First-principles data

| Crystal | System | Method | Remark | Result |
|---|---|---|---|---|
| HF-mediated hydrolysis of the Si–Br bond on halogen-etched silicon in aqueous media (cluster model: SiH(SiH3)2–Br) | microsolvated by 3 extra waters, 1 mol/L etchant, direct reaction without forming an adduct, not the most favorable path found | ωB97M-V/C-PCM//B3LYP-D4 | this method missed its lab check | free energy of activation ΔG_act (25 °C, max. rise from reactants or any prior minimum) 47.2 kJ/mol |
| amorphous InGaZnO4 | In atom (bonded to 6 O; 3.35 Å from the defect) at an O vacancy holding one H (charge -1; as H on metal; the missing O was bonded to 2 In, 1 Ga and 1 Zn; nearest metals Zn at 1.6 Å, Ga at 2.2 Å, In at 2.4 Å, Ga at 3.1 Å and In at 3.3 Å) | LAK on r²SCAN geometries | such values missed their lab check, which had only other elements; a learned potential made the glass; metals trap two of the electrons, and in HSE06 such forms are almost never as stable as charge +1 | ¹¹⁵In NQCC (C_Q) -230 MHz |
| polar Pca2₁ phase of HfO2 with 6.25 cat.% Y and 6.25 cat.% Ta | stress-free, one Hf28Y2Ta2O64 SQS, homogeneous ferroelectric reversal along the tetragonal-mediated path | r²SCAN+rVV10 | this method missed its lab check; real films switch at far lower fields | homogeneous-switching coercive field from the path's steepest slope, forward 16.3 MV/cm; backward intrinsic coercive field (maximum-slope estimate from the switching path) 17.1 MV/cm |
| amorphous Ta2O5 with 4.7 OH/nm² | bis(ethylcyclopentadienyl)ruthenium adsorbed on a full inhibitor layer of (dimethylamino)trimethylsilane (bound by SiMe3(NMe2) + H* → SiC3H9* + C2H7N; 3.9 per nm²), supercell area of 1.27 nm² | r²SCAN+rVV10 | crowded by its periodic images; one patch of a glass that a learned potential made; the slab has a lower form | shortest H(molecule)–H(inhibitor) distance 2.22 Å; z(Ru, precursor) − z(top heavy atom, undisturbed layer) 1.8 Å; net molecular charge in the adsorbed state (Bader partitioning) 0.00 e |
| amorphous sp²-bonded BN | one Cl2 molecule, at one cell's lowest site, centred 2.63 Å from the nearest atom of the undisturbed glass, closest contact Cl to N 2.25 Å | r²SCAN on r²SCAN+rVV10 geometries | not checked against measurements; the glass is a bond-switching model; for the intact gas, which may also react with the glass | incorporation energy relative to the isolated gas species (negative if bound) 0.60 eV |
| wurtzite gallium nitride | Ge_N center, charge 0, spin 1/2, about C1 symmetry, nucleus: Ge with 4 Ga at 2.24 to 2.33 Å, part of the defect and with the most spin | HSE | the isotropic part lacks core polarization | isotropic ⁷³Ge hyperfine constant 11.1 MHz; ⁷³Ge axial hyperfine parameter b (defined by A∥ = a + 2b) -27.4 MHz |
| gas-phase reaction TaOF⁻ → TaO⁻ + F | - | ωB97M-V//ωB97X-D3(BJ) | not checked against measurements | energy change on dissociation at 0 K 6.78 eV |
| bare MgO(100) | surface Mg atom (bonded to 5 O, and to N of the adsorbate; 0.2 Å above the adsorbate-free surface's top heavy atom; one of 3 alike) beside intact adsorbed Ti(NMe2)4, coverage 0.71 per nm² | HSE06 ΔSCF on r²SCAN+rVV10 geometries | its lab check passed, but had no case like this | XPS chemical shift of Mg 2p3/2 from the substrate component 0.43 eV |